Calculated properties

| compound | symmetry | system | method | remark | result | observed |
|---|---|---|---|---|---|---|
| GaNbC2(10-10) | #186 | 11.9 Å thick layer | DFT (PBE) | - | E_surf 1.64 J m⁻² | - |
| SiO2 | #182 | neutral Si-site vacancy (VSi), 36-site supercell | revPBE+D3 | - | net spin magnetisation per cell 4 Bohr magnetons; max. atomic spin moment m_s 0.559 Bohr magnetons | - |
| Al4SiO8(001) | #12 | 14.8 Å thick layer | RPBE | - | EA 3.69 eV | - |
| PtPdSi2 | #11 | - | DFT (PBEsol) | - | unit-cell parameter a 5.545 Å; b lattice parameter 3.551 Å; cell length c 5.984 Å; crystal density 10.08 g/cm3; average nearest-neighbor distance 2.426 Å; conventional unit-cell parameter β 90.14 degrees | - |
| In3GaSe3S | Pm | sheet, 1 layer | HSE06@PBE | - | calculated lowest direct bandgap 2.508 eV | - |
| LaAg2 | #227 | - | vdW-DF-C09 | - | formation energy from the elements -0.18 eV/atom | - |
| rhombohedral Bi | R-3m | (0001) surface, 15.5 Å film | DFT (PBEsol) | - | average nearest-neighbor distance 3.070 Å; distance between the top and bottom atomic planes of the slab 13.40 Å; shortest interatomic distance 3.069 Å | - |
| GeSi2 | P3m1 | neutral Si vacancy (site 5 of 8), 48-atom cell | DFT-LDA | - | mean outward displacement of first-shell atoms from the defect site -0.527 Å; largest displacement of a host atom 1.756 Å | - |
| InGa2AsSb2 | #156 | neutral Sb interstitial (Sb_i), 24-site supercell, all Δμ = 0 relative to the elemental phases | DFT-LDA | doubtful: it includes the strain energy of another functional's geometry | E_form 2.87 eV | - |
| TaWS3Se | #156 | substitutional As on the S site (AsS) (site 2 of 3), 1-in-12 replacement | rev-vdW-DF2 | doubtful | mean density of states in a window of roughly ±0.4 eV centred on E_F 0.469 states/eV per atom | - |
| Fe | Fm-3m | (001) surface, 13.6 Å film | MEAM (force field) | - | E_surf 2.35 J m⁻² | Fe (phase not stated): mean surface energy 1.95 J/m² (crystal-vapor) |
| TiPtSe4 | #164 | substitutional Rh on the Pt site (RhPt), 1-in-6 replacement | GFN1-xTB (tight binding) | doubtful: it relaxed to a cell whose proportions differ from the given one's by over 8% | mean density of states in a window of roughly ±0.4 eV centred on E_F 0.885 states/eV per atom | - |